Calculated properties

## BaCaTi2O6 (P4/mmm, tetragonal), at a pressure of 12 GPa
PBE results
remark: doubtful
hole mass (harmonic mean over directions): 1.178 m_e

## HfZrN2 (P-6m2, hexagonal), P-6m2 ordering, 25% unlike pairs
PET-OMAD-S (machine-learned potential) results
formation energy: -1.92 eV/atom

## MnVO2S2 (Pm, monoclinic), at a pressure of 8 GPa
PBEsol results
density of states within about 0.2 eV of the Fermi level: 0.586 states/eV per atom
spin polarisation near the Fermi level: -41.49 %
largest spin moment on one atom: 2.191 μB

## InGa2N3 (I-4m2, tetragonal)
PBEsol results
volume: 12.6 Å³/atom

## MgZnO2 (Pmm2, orthorhombic)
PET-MAD-S 1.6 (machine-learned potential) results
bulk modulus: 134 GPa

## Ti2SSe3, sheet, +1.5% uniaxial strain in its plane, at right angles to a shortest lattice vector, other dimensions held
LDA results
mean distance to the nearest neighbour: 2.446 Å
height between the outermost atoms: 3.109 Å
shortest distance from Se to its first shell of neighbours: 2.508 Å
longest distance from Se to its first shell of neighbours: 2.535 Å

## YPdGe (F-43m, cubic)
PBE results
bulk modulus: 88 GPa

## V2CN (P-3m1, trigonal), FM spin arrangement
PBEsol results
magnetic moment: 0.11 μB/atom